DFT results

Crystal & Space group & Case & Theory & Remark & Result \\
\hline
Ba₆O₅F & C2/m & sulfur at the oxygen position (S_O) (site 3 of 3), substitution level 1/15 & HSEsol & - & electronic density of states near the Fermi level (within about 0.4 eV) 0.167 states/eV per atom \\
La2Rh3PtP4 & C222 & Fe substituting for Rh (4-fold site), 1 in 9 & HSE06 & - & electronic density of states near the Fermi level (within about 0.4 eV) 0.277 states/eV per atom; spin polarisation of the electronic states near the Fermi level 6.03 %; cell spin magnetic moment 4.259 Bohr magnetons; maximum spin magnetic moment on a single atom 2.970 Bohr magnetons \\
Mo3VS6Se2 & Cm & neutral Mo vacancy (next to 2 S and 4 Se), 24-atom cell & LDA & doubtful: the cell, or its vacuum, may be too small for this result & electronic density of states near the Fermi level (within about 0.4 eV) 0.439 states/eV per atom \\
Ga₆N₃As₂Sb & Cm & - & optPBE-vdW & - & electronic density of states near the Fermi level (within about 0.4 eV) 0.113 states/eV per atom \\
barium nickel tin antimonide BaNi₂SnSb & P4/nmm & magnesium at the tin position (Mg_Sn), 10% Mg doping & SCAN+rVV10 & - & electronic density of states near the Fermi level (within about 0.4 eV) 0.696 states/eV per atom \\
SrMo₆PS₇ & R3̄ & distant dopant pair & HSEsol & - & electronic density of states near the Fermi level (within about 0.4 eV) 0.320 states/eV per atom \\
Sc3InHf2N6 & Pm & neutral Sc-on-Hf antisite (site 1 of 2), 24-atom cell & r2SCAN & - & electronic density of states near the Fermi level (within about 0.4 eV) 0.162 states/eV per atom \\
Ba3Rh4Sn4 & I-42m & Al substituting for Sn, 1 in 12 & vdW-DF3-opt2 & - & electronic density of states near the Fermi level (within about 0.4 eV) 0.587 states/eV per atom \\
Rh-Sn compound Rh₅Sn₃ & Cmmm & indium at the tin position (In_Sn) (8-fold site), substitution level 1/12 & r2SCAN+SOC & - & electronic density of states near the Fermi level (within about 0.4 eV) 0.544 states/eV per atom \\
beta-ZrSi & Cmcm & manganese at the silicon position (Mn_Si), substitution level 1/12 & r2SCAN & - & electronic density of states near the Fermi level (within about 0.4 eV) 0.396 states/eV per atom; spin polarisation of the electronic states near the Fermi level 0.87 %; cell spin magnetic moment 3.724 Bohr magnetons; maximum spin magnetic moment on a single atom 3.463 Bohr magnetons \\
Mg-Ir-Zn compound Mg₄IrZn & I4/mcm & copper at the iridium position (Cu_Ir), substitution level 1/8 & TM & - & electronic density of states near the Fermi level (within about 0.4 eV) 0.405 states/eV per atom \\
Si6CGe5 & Pm & As substituting for Ge (site 2 of 5), 1 in 20 & PBEsol & - & electronic density of states near the Fermi level (within about 0.4 eV) 0.099 states/eV per atom \\
Sr-Zn-Ga compound SrZn₃Ga₂ & P6/mmm & neutral zinc vacancy defect (v_Zn), 36-site supercell & HISS & - & electronic density of states near the Fermi level (within about 0.4 eV) 0.267 states/eV per atom \\
ScHf3Al8 & Cm & Tl substituting for Al (site 2 of 4), 1 in 24 & PBEsol & - & electronic density of states near the Fermi level (within about 0.4 eV) 0.376 states/eV per atom \\
Hf-Ti-Zn-Ga compound HfTiZnGa & I4̄m2 & neutral hafnium vacancy defect (v_Hf), 32-site supercell & HSE06 & - & electronic density of states near the Fermi level (within about 0.4 eV) 0.534 states/eV per atom \\
barium gold arsenide Ba₂Au₅As₃ & C222 & lead at the gold position (Pb_Au) (site 4 of 4), substitution level 1/15 & LDA & - & electronic density of states near the Fermi level (within about 0.4 eV) 0.387 states/eV per atom \\
titanium indium sulfide Ti₃InS₆ & R3̄ & nickel at the indium position (Ni_In), substitution level 1/4 & r2SCAN+rVV10 & - & electronic density of states near the Fermi level (within about 0.4 eV) 0.563 states/eV per atom \\
MgLaPt & P4/nmm & Au substituting for Pt, 1 in 8 & PBEsol & - & electronic density of states near the Fermi level (within about 0.4 eV) 0.691 states/eV per atom \\
CrSi₄P₄ & P1 & neutral silicon self-interstitial (Siᵢ), 36-site supercell & HISS & - & electronic density of states near the Fermi level (within about 0.4 eV) 0.113 states/eV per atom; spin polarisation of the electronic states near the Fermi level -72.18 %; cell spin magnetic moment 6.014 Bohr magnetons; maximum spin magnetic moment on a single atom 2.587 Bohr magnetons \\
Ca₃Ni₄Si₄N₃ & I4/mmm & aluminum at the silicon position (Al_Si) (site 1 of 2), 25% Al doping & HSE06 & - & electronic density of states near the Fermi level (within about 0.4 eV) 0.164 states/eV per atom \\
HfZrTa₂W₄C₈ & P1̄ & - & PBEsol & - & electronic density of states near the Fermi level (within about 0.4 eV) 0.257 states/eV per atom; ΔE_mix vs. C2/m HfTaW₂C₄ and C2/m ZrTaW₂C₄ 0.270 meV per atom \\
Au-Ag-Sn compound Au₆AgSn₈ & R3̄ & - & rev-vdW-DF2 & - & electronic density of states near the Fermi level (within about 0.4 eV) 0.400 states/eV per atom \\
Sc-Zr-Rh compound ScZrRh₂ & Fm3̄m & indium at the zirconium position (In_Zr), substitution level 1/8 & HSE06 & doubtful: the average over energy may be far from the value at the Fermi level itself, and can even change the other way & electronic density of states near the Fermi level (within about 0.4 eV) 0.542 states/eV per atom \\
CoPdGe₂Si₂ & R3m & tin at the silicon position (Sn_Si) (4-fold site), substitution level 1/8 & r2SCAN & - & electronic density of states near the Fermi level (within about 0.4 eV) 0.290 states/eV per atom \\